[PBEsol ΔSCF on r2SCAN+rVV10 geometries] hydroxylated wurtzite ZnO(0001), with 5.6 bridging OH per nm², surface Zn atom (bonded to 4 O; 1.3 Å below the adsorbate-free surface's top heavy atom; one of 3 alike) beside intact adsorbed SiH2I2, coverage 0.92 per nm² (remark: its lab check passed, but had no case like this; the slab has an unscreened polarization field; the slab's own field lowers the top's lines by roughly 0.2 eV against the substrate's; its calibration, in a metal, may not carry over; at best metastable, as a reacted form is lower; a bond of the surface opens): binding energy E_b of the zinc 2p3/2 level with respect to the vacuum level of the surface without adsorbates (calibrated to one measured line) = 1024.57 eV